{"compound": "amorphous InGaZnO4 of low density (4.75 g/cm³)", "system": "O atom (neighbours Zn at 1.82 Å (which has 3 O), Ga at 1.84 Å (4 O), Zn at 1.94 Å (4 O); 2.92 Å from the defect) at an O vacancy holding one H (charge -1; as H on metal; the missing O was bonded to 1 Ga and 2 Zn; nearest metals Ga at 1.8 Å, Zn at 2.3 Å, Zn at 2.7 Å, In at 3.1 Å and Ga at 3.8 Å)", "method": "r2SCAN", "remark": "such values missed their lab check; a learned potential made the glass; metals trap two of the electrons, and in HSE06 such forms are almost never as stable as charge +1", "C_Q(¹⁷O) [MHz]": 4.51, "asymmetry parameter of the nuclear quadrupole interaction": 0.48}